We ran PBEsol on r2SCAN geometries on Al-site Fe in ScAl in Pm-3m (remark: not checked against measurements) and found that its Fe impurity formation energy, referenced to bulk Fe and bulk Al is 0.54 eV. We ran RPBE on r2SCAN geometries on an interstitial Al atom in TiSi in Pnma (remark: not checked against measurements; it pushes an atom of Si off its site) and found that its E_sol(Al) vs. bulk Al is 3.97 eV. We ran r²SCAN on N-site Zn in MoN in Pnma (chemical potentials bounded by the elemental phases or spontaneous vacancy formation, competing compounds not considered) (remark: not checked against measurements; the perfect host can distort, which makes this less sure) and found that its solution energy of Zn under Mo-rich conditions, relative to bulk Zn is 4.65 eV and its solution energy of Zn under N-rich conditions, relative to bulk Zn is 5.68 eV. When an interstitial Ir in OSG (SiCOH) (a quarter of bridging linkages CH2) (q = +2, EF = Eg/2 above the VBM, average of the lowest-energy sites of all cells) is calculated with r²SCAN (remark: not checked against measurements; the glass is a bond-switching model; an electronic state is unsure), the solution energy with bulk iridium as the reference state is 7.92 eV and the solution energy relative to an isolated Ir atom is 0.81 eV. We ran r²SCAN on an interstitial P atom in Pd in Fm-3m (most stable position, P coordination: 6 Pd, P source: P2(g)) (remark: not checked against measurements; run without spin, though r2SCAN would give the crystal moments) and found that its solution energy E_sol excluding zero-point energy is -2.23 eV and its ZPE-corrected solution energy is -2.18 eV. We ran r2SCAN+rVV10 on r2SCAN geometries on an excess Y atom in non-crystalline Si2N2O (q = +1, EF = Eg/2 above the VBM, average of the lowest-energy sites of all cells) (remark: not checked against measurements; a learned potential made the glass; the guest binds to a flaw of the glass in some cells; the glass settled further in some cells) and found that its solution energy with bulk yttrium as the reference state is -2.94 eV and its solution energy relative to an isolated Y atom is -7.27 eV. When B trapped at a vacancy of V in V2N in P-31m (B next to 1 N, including the vacancy's formation, B taken from B2H6 with release of H2, removed V referred to the pure element) is calculated with r²SCAN (remark: not checked against measurements), the solution energy E_sol excluding zero-point energy is 3.19 eV and the ZPE-corrected solution energy is 2.86 eV. When Ag on Ta's site in Ta5N6 in P63/mcm (the lowest of the inequivalent sites) is calculated with optB86b-vdW on r2SCAN geometries (remark: not checked against measurements), the Ag impurity formation energy, referenced to bulk Ag and bulk Ta is 3.95 eV. When boron trapped by the molybdenum vacancy in Mo3Si in Pm-3n (2 Si and 6 Mo around B, counting Mo vacancy formation relative to pure Mo, B chemical potential set by its α-rhombohedral phase) is calculated with PBEsol on rescaled r2SCAN geometries (remark: not checked against measurements), the solution energy E_sol excluding zero-point energy is 2.26 eV. When Al-site Y in CuAl2 in I4/mcm (chemical potentials bounded by the elemental phases or spontaneous vacancy formation, competing compounds not considered) is calculated with r²SCAN (remark: not checked against measurements), the solution energy of Y under Cu-rich conditions, relative to bulk Y is -0.87 eV and the solution energy of Y under Al-rich conditions, relative to bulk Y is -0.63 eV. We ran optB86b-vdW on r2SCAN geometries on an interstitial Be atom in W in Pm-3n (remark: not checked against measurements) and found that its E_sol(Be) vs. bulk Be is 3.49 eV. When Nb-site vanadium in NbSi2 in P6222 (chemical potentials bounded by the elemental phases or spontaneous vacancy formation, competing compounds not considered) is calculated with optB86b-vdW on r2SCAN geometries (remark: not checked against measurements), the solution energy of V under Nb-rich conditions, relative to bulk V is 0.48 eV and the solution energy of V under Si-rich conditions, relative to bulk V is -1.11 eV. We ran optB86b-vdW on r2SCAN geometries on Pt-site Ca in PtAl2 in Fm-3m (remark: not checked against measurements) and found that its Ca impurity formation energy, referenced to bulk Ca and bulk Pt is 3.67 eV. When one H2O molecule in BSG oxide with a 4:15 B-to-Si atomic ratio (simulation cell Si30B8O72) (deepest energy well in a single cell, centered 2.54 Å from the closest atom of the undisturbed matrix, with a closest contact of 2.02 Å between H and O) is calculated with r2SCAN on r2SCAN+rVV10 geometries (remark: not checked against measurements; the glass is a bond-switching model), the solution energy (relative to the free gas, negative if bound) is -0.42 eV. We ran PBEsol on r2SCAN geometries on Ti-site Fe in Ti5Si3 in P63/mcm (lowest-energy inequivalent site, rich limits bounded by the elemental phases or spontaneous vacancy formation, competing compounds not considered) (remark: not checked against measurements) and found that its solution energy of Fe under Ti-rich conditions, relative to bulk Fe is 0.61 eV and its solution energy of Fe under Si-rich conditions, relative to bulk Fe is -0.74 eV. We ran r²SCAN on Mo-site Be in Mo2C in Pbcn (chemical potentials bounded by the elemental phases or spontaneous vacancy formation, competing compounds not considered) (remark: not checked against measurements) and found that its solution energy of Be under Mo-rich conditions, relative to bulk Be is 1.26 eV and its solution energy of Be under C-rich conditions, relative to bulk Be is 1.00 eV. We ran RPBE on r2SCAN geometries on W-site Cd in WC in P-6m2 (remark: not checked against measurements) and found that its Cd impurity formation energy, referenced to bulk Cd and bulk W is 6.08 eV. When an interstitial Li atom in IrO2 in P42/mnm is calculated with r²SCAN (remark: not checked against measurements), the E_sol(Li) vs. bulk Li is -1.47 eV. When one Ne atom in amorphous-phase MgSiO3 (deepest energy well in a single cell, centered 2.33 Å from the closest atom of the undisturbed matrix, with a closest contact of 2.54 Å between Ne and O) is calculated with r2SCAN+rVV10 (remark: not checked against measurements; a learned potential made the glass), the solution energy (relative to the free gas, negative if bound) is 0.08 eV and the ZPE correction to the solution energy is 0.02 eV. We ran optB86b-vdW on r2SCAN geometries on N-site Fe in Mo2N in I41/amd (remark: not checked against measurements; the host's order may not be its lowest; the perfect host can distort, which makes this less sure) and found that its dissolution energy of Fe with bulk Fe and N2 as reference states is 4.38 eV. We ran RPBE on r2SCAN geometries on an interstitial Ir atom in Hf in P63/mmc (remark: not checked against measurements) and found that its E_sol(Ir) vs. bulk Ir is 0.97 eV. We ran r²SCAN on an interstitial Cl atom in V in Im-3m (energetically favored site, chlorine surrounded by 6 V, supplied by HCl decomposition giving off H2) (remark: not checked against measurements; run without spin, though r2SCAN would give the crystal moments) and found that its solution energy E_sol excluding zero-point energy is 1.71 eV and its ZPE-corrected solution energy is 1.73 eV. We ran PBEsol on r2SCAN geometries on a single Co interstitial in silicon-rich amorphous SiN:H with 13% H content (total cell charge 0, mean over cells of the lowest-energy site) (remark: not checked against measurements; the glass is a bond-switching model; the glass settled further in some cells; this method may prefer other sites) and found that its solution energy with bulk cobalt as the reference state is 1.36 eV and its solution energy relative to an isolated Co atom is -4.46 eV. We ran r2SCAN+rVV10 on one triplet O2 molecule in amorphous ZrSiO4 (at one cell's lowest site, centred 2.52 Å from the nearest atom of the undisturbed glass, closest contact O to O 2.63 Å) (remark: not checked against measurements; a learned potential made the glass; bonds of the glass change; the search can miss sites where the gas takes an electron or reacts) and found that its solution energy (relative to the free gas, negative if bound) is 0.05 eV and its ZPE correction to the solution energy is 0.04 eV.